DFT results

* V_O defect in the interface region of a-Y2O3 on a-SiO2, site in the amorphous Y2O3 film, 1.3 Å off interface 1, CN = 4 (Y): HSE06 (remark: one site in one model; this method missed its lab check) isotropic Y-89 hyperfine coupling of the atom with the most spin (charge state +1) -35.4 MHz
* GaAs, sodium on the gallium site, spin magnetic moments of 1 and 0 μB in charge states -1 and -2, respectively: HISS mass-weighted displacement ΔQ between the charge states (-1/-2) 4.57 amu^½ Å, largest displacement of an atom between the charge states (-1/-2) 0.39 Å